monoclinic ordered Ga0.125Al0.875N (space group Cm), Re substituting for Ga, chemically ordered alloy | r²SCAN | distance from the Re atom to its nearest neighbour, N (charge -2): 1.88 Å | displacement of the Re atom from the lattice site (charge -2): 0.61 Å